DFT results

Y2MoAl3 (R-3m) by r2SCAN => C11 168 GPa, C12 47.7 GPa, C13 61.0 GPa, C33 192 GPa, C44 70.2 GPa, C14 9.6 GPa
RuRhPd (P4/nmm) by r2SCAN => optical reflectivity R at 450 nm 74 %, optical reflectivity R at 550 nm 78 %, optical reflectivity R at 633 nm 81 %, optical reflectivity R at 650 nm 81 %
La3AuSiSe7 (P6_3) by r2SCAN+rVV10 => occupation n_5d per La atom 1.8, occupation n_4f per La atom 0.2, VBM-referenced center of mass of the occupied La 4f partial DOS -1.29 eV, occupation n_5d per Au atom 9.5, VBM-referenced center of mass of the occupied Au 5d partial DOS -3.47 eV, occupation n_3p per Si atom 2.3
AgZn2Al (R-3m) by r2SCAN => EFG tensor eigenvalue Vzz for Ag 2.03 ×10²¹ V/m², η of the EFG at Ag 0.00, EFG tensor eigenvalue Vzz for Zn -3.22 ×10²¹ V/m², η of the EFG at Zn 0.00, unsigned quadrupole coupling constant (QCC) of Zn 9.49 MHz, frequency of the uppermost Zn NQR line 2.85 MHz